First-principles data

zinc-blende Si0.5Ge0.5 in F-43m, under 6 GPa pressure by PET-OMAD-S (machine-learned potential) => VRH shear modulus G 46.86 GPa, Hill Young's modulus E_H 122.1 GPa, C11 146.5 GPa, C12 81.92 GPa, C44 60.18 GPa, Poisson's ratio (Voigt–Reuss–Hill average) 0.303
Be2SnSiP4 in I-4, +3% biaxial strain in the (001) plane, other dimensions held by r2SCAN meta-GGA => static relative permittivity 11.2
YGaV2O8 in I-4 by r2SCAN+D3(BJ)-ATM => lowest zone-centre optic mode frequency (negative when imaginary) -78.13 1/cm, ε_∞ (isotropic average) 5.372, directionally averaged long-wavelength refractive index 2.318, birefringence Δn (n_e − n_o) -0.183
Na3Cd2Cl7 in I4/mmm by r2SCAN meta-GGA => volume 27.0 A^3/atom
CuPt-ordered GaAlAs2 in R3m, at 2 GPa by HSE06 hybrid DFT => calculated smallest direct gap 1.913 eV
SrYAgSe3 in Cmcm by DFT (PBEsol) (remark: without LO-TO splitting) => ω_max(Γ) 193 1/cm
Rb2AsF5 in I4mm by HSE06 hybrid DFT => E_f -2.55 eV atom⁻¹
Ti2N2Se in P-3m1 by DFT (PBEsol) => E_f -1.42 eV atom⁻¹
LuZnSn2 in P4/nmm by r2SCAN meta-GGA => E_f -0.38 eV atom⁻¹
NbS2IBr in P-1 by HSE06+D3 => lowest zone-centre optic mode frequency (negative when imaginary) 60.08 1/cm
CsLiMnTe2 in I-4m2, ε_biax = +0.8% in the (001) plane by DFT (PBEsol) (remark: not the ground state) => largest atomic spin magnetic moment 4.346 μ_B, strain energy 0.511 meV/atom, half-trace of the in-plane stress tensor (compression negative) 0.328 GPa
ZrSnS2Se2 in Imm2 by r2SCAN meta-GGA => a-axis length 7.524 angstrom, b-axis length 7.537 angstrom, lattice parameter c 10.84 angstrom, ρ 4.669 g/cm^3, average nearest-neighbor distance 2.604 angstrom